First-principles data

* PuAm2O6 (P-3m1): r2SCAN+U unscreened Drude plasma energy 2.08 eV, lowest of the three principal unscreened plasma energies 1.27 eV, α_s (opaque sample) 76 %, luminous transmittance of a 10 nm thick film 87 %, average interband contribution to Im(ε) in the 800–2500 nm range 5.5
* ZnAlSn (P4/nmm): DFT (r2SCAN) unscreened Drude plasma energy 9.42 eV, lowest of the three principal unscreened plasma energies 9.25 eV, energy of the lowest plasmon mode 13.79 eV, localised surface plasmon Q factor (−ε_1/ε_2) for 633 nm light 1.5, α_s (opaque sample) 14 %, luminous transmittance of a 10 nm thick film 9 %
* Ca4Pd3Ge (Pmm2): DFT (r2SCAN) unscreened Drude plasma energy 3.24 eV, lowest of the three principal unscreened plasma energies 1.60 eV, energy of the lowest plasmon mode 10.49 eV, localised surface plasmon Q factor (−ε_1/ε_2) for 633 nm light 0.15, α_s (opaque sample) 46 %, luminous transmittance of a 10 nm thick film 35 %
* ordered Sr0.5Ca1.5Au (Pmc2_1): DFT (r2SCAN) unscreened Drude plasma energy 2.73 eV, lowest of the three principal unscreened plasma energies 2.50 eV, energy of the lowest plasmon mode 3.49 eV, transparency window width above the plasmon energy 0.00 eV, localised surface plasmon Q factor (−ε_1/ε_2) for 633 nm light 0.95, α_s (opaque sample) 34 %